| crystal | system | method | remark | result |
|---|---|---|---|---|
| gaseous AlCl(OSiH3)⁺ | singlet, cation of: chloro(siloxo)aluminium | ωB97X-D3(BJ) | - | Al Hirshfeld charge 1.06 e; Cl Hirshfeld charge 0.00 e; Hirshfeld charge on the siloxo ligand -0.07 e |
| gaseous AlH(SMe) | name: hydrido(methanethiolato)aluminium | ωB97X-D3(BJ) | - | Al Hirshfeld charge 0.30 e; net Hirshfeld charge on the single-atom hydrogen ligand of the central aluminum -0.15 e; Hirshfeld charge on the methanethiolato ligand -0.16 e; Hirshfeld spin population ρ_spin(Al) 0.78; Hirshfeld spin density on the terminal H of the central Al atom 0.09; Hirshfeld spin population on the methanethiolato ligand 0.13 |
| gaseous AlCl2(NHMe)⁻ | doublet, anion of: dichloro(methylamido)aluminium | ωB97X-D3(BJ) | - | Al Hirshfeld charge 0.11 e; partial charge per Cl atom (Hirshfeld) -0.37 e; Hirshfeld charge on the methylamido ligand -0.36 e; Hirshfeld spin population ρ_spin(Al) 0.74; per-atom Cl Hirshfeld spin population 0.08; Hirshfeld spin population on the methylamido ligand 0.10 |
| gaseous AlCl3(NHMe2)⁻ | doublet, anion of: trichloro(dimethylamine)aluminium | ωB97X-D3(BJ) | the ion is at best metastable | Al Hirshfeld charge 0.12 e; lowest Hirshfeld partial charge on any Cl atom -0.44 e; most positive chlorine Hirshfeld atomic charge -0.36 e; Hirshfeld charge on the dimethylamine ligand 0.08 e; Hirshfeld spin population ρ_spin(Al) 0.67; minimum stockholder (Hirshfeld) spin population at an individual Cl atom 0.05 |
| gaseous AlH2(hmds)⁻ | doublet, anion of: (bis(trimethylsilyl)amido)dihydridoaluminium | ωB97X-D3(BJ) | - | Al Hirshfeld charge 0.02 e; charge from Hirshfeld population analysis on each terminal H bound to the central Al -0.21 e; Hirshfeld charge on the bis(trimethylsilyl)amido ligand -0.59 e; Hirshfeld spin population ρ_spin(Al) 0.75; Hirshfeld ρ_s per terminal H at the central Al 0.05; Hirshfeld spin population on the bis(trimethylsilyl)amido ligand 0.15 |
| gaseous AlCl3(CO)⁻ | doublet, anion of: carbonyltrichloroaluminium | ωB97X-D3(BJ) | - | Al Hirshfeld charge 0.35 e; partial charge per Cl atom (Hirshfeld) -0.32 e; Hirshfeld charge on the CO ligand -0.38 e; Hirshfeld spin population ρ_spin(Al) 0.14; per-atom Cl Hirshfeld spin population 0.01; Hirshfeld spin density on the CO ligand 0.82 |
| gaseous AlMe3(AsH3) | name: (arsine)trimethylaluminium | ωB97X-D3(BJ) | - | Al Hirshfeld charge 0.42 e; q_Hirshfeld per Me ligand -0.23 e; Hirshfeld charge on the arsine ligand 0.26 e |
| gaseous Al(nPr)Cl⁺ | singlet, cation of: chloro(propyl)aluminium | ωB97X-D3(BJ) | - | Al Hirshfeld charge 0.77 e; Hirshfeld charge on the propyl ligand 0.30 e; Cl Hirshfeld charge -0.07 e |
| gaseous Al(NEt2)2 | name: bis(diethylamido)aluminium | ωB97X-D3(BJ) | - | Al Hirshfeld charge 0.36 e; Hirshfeld charge on each diethylamido ligand -0.19 e; Hirshfeld spin population ρ_spin(Al) 0.76; Hirshfeld spin population on each diethylamido ligand 0.11 |
| gaseous Al(C5Me5)Me2⁺ | doublet, cation of: dimethyl(pentamethylcyclopentadienyl)aluminium | ωB97X-D3(BJ) | - | Al Hirshfeld charge 0.53 e; Hirshfeld charge on the pentamethylcyclopentadienyl ligand 0.70 e; q_Hirshfeld per Me ligand -0.11 e; Hirshfeld spin population ρ_spin(Al) 0.03; Hirshfeld spin population on the pentamethylcyclopentadienyl ligand 0.85; Hirshfeld spin population on each methyl ligand 0.06 |
| gaseous AlBr3(OMe2)⁺ | doublet, cation of: tribromo(dimethyl ether)aluminium | ωB97X-D3(BJ) | - | Al Hirshfeld charge 0.44 e; lowest Hirshfeld partial charge on any Br atom -0.08 e; most positive bromine Hirshfeld atomic charge 0.10 e; Hirshfeld charge on the dimethyl ether ligand 0.44 e; Hirshfeld spin population ρ_spin(Al) 0.01; minimum stockholder (Hirshfeld) spin population at an individual Br atom 0.00 |
| gaseous AlH2Br⁻ | doublet, anion of: bromodihydridoaluminium | ωB97X-D3(BJ) | - | Al Hirshfeld charge -0.11 e; partial charge per H atom (Hirshfeld) -0.23 e; Br Hirshfeld charge -0.42 e; Hirshfeld spin population ρ_spin(Al) 0.82; per-atom H Hirshfeld spin population 0.06; Hirshfeld spin population ρ_spin(Br) 0.07 |
| gaseous AlCl3(SMe2) | name: trichloro(dimethyl sulfide)aluminium | ωB97X-D3(BJ) | - | Al Hirshfeld charge 0.35 e; partial charge per Cl atom (Hirshfeld) -0.24 e; Hirshfeld charge on the dimethyl sulfide ligand 0.36 e |
| gaseous AlH2(NHMe) | name: dihydrido(methylamido)aluminium | ωB97X-D3(BJ) | - | Al Hirshfeld charge 0.50 e; charge from Hirshfeld population analysis on each terminal H bound to the central Al -0.16 e; Hirshfeld charge on the methylamido ligand -0.18 e |
| gaseous AlCl(OiPr) | name: chloro(isopropoxo)aluminium | ωB97X-D3(BJ) | - | Al Hirshfeld charge 0.45 e; Cl Hirshfeld charge -0.23 e; net Hirshfeld charge on the OiPr ligand -0.22 e; Hirshfeld spin population ρ_spin(Al) 0.84; Hirshfeld spin population ρ_spin(Cl) 0.11; OiPr spin population (Hirshfeld) 0.05 |
| gaseous Al(NH2)2⁺ | singlet, cation of: diamidoaluminium | ωB97X-D3(BJ) | - | Al Hirshfeld charge 1.03 e; Hirshfeld partial charge of each amido group -0.02 e |
| gaseous Al(CF3) | name: (trifluoromethyl)aluminium | ωB97X-D3(BJ) | - | Al Hirshfeld charge 0.33 e; trifluoromethyl group charge (Hirshfeld) -0.33 e |
| gaseous AlF | name: aluminium monofluoride | ωB97X-D3(BJ) | - | Al Hirshfeld charge 0.32 e; F Hirshfeld charge -0.32 e |
| gaseous AlBr2 | name: aluminium dibromide | ωB97X-D3(BJ) | - | Al Hirshfeld charge 0.36 e; partial charge per Br atom (Hirshfeld) -0.18 e; Hirshfeld spin population ρ_spin(Al) 0.75; per-atom Br Hirshfeld spin population 0.12 |
| gaseous AlMe2(OPh)⁺ | doublet, cation of: dimethyl(phenoxo)aluminium | ωB97X-D3(BJ) | - | Al Hirshfeld charge 0.70 e; q_Hirshfeld per Me ligand -0.10 e; Hirshfeld charge on the phenoxo ligand 0.51 e; Hirshfeld spin population ρ_spin(Al) 0.01; Hirshfeld spin population on each methyl ligand 0.01; Hirshfeld spin population on the phenoxo ligand 0.98 |
| gaseous AlMe2Cl⁻ | doublet, anion of: chlorodimethylaluminium (DMAC) | ωB97X-D3(BJ) | - | Al Hirshfeld charge 0.08 e; q_Hirshfeld per Me ligand -0.34 e; Cl Hirshfeld charge -0.39 e; Hirshfeld spin population ρ_spin(Al) 0.76; Hirshfeld spin population on each methyl ligand 0.09; Hirshfeld spin population ρ_spin(Cl) 0.06 |
| gaseous AlMe2(OtBu) | name: (tert-butoxo)dimethylaluminium | ωB97X-D3(BJ) | - | Al Hirshfeld charge 0.60 e; q_Hirshfeld per Me ligand -0.19 e; Hirshfeld charge of the tert-butoxy group -0.23 e |
| gaseous Al(O2CH)⁺ | doublet, cation of: (formato)aluminium | ωB97X-D3(BJ) | - | Al Hirshfeld charge 0.95 e; Hirshfeld charge on the formato ligand 0.05 e; Hirshfeld spin population ρ_spin(Al) 0.86; Hirshfeld spin population on the formato ligand 0.14 |
| gaseous AlMe2(OEt)⁺ | doublet, cation of: ethoxodimethylaluminium | ωB97X-D3(BJ) | - | Al Hirshfeld charge 0.77 e; min. Hirshfeld charge per Me ligand 0.03 e; maximum Hirshfeld charge on a single methyl ligand 0.29 e; ethoxide ligand charge (Hirshfeld) -0.08 e; Hirshfeld spin population ρ_spin(Al) 0.10; lowest Hirshfeld ligand spin population ρ_s(CH3) 0.15 |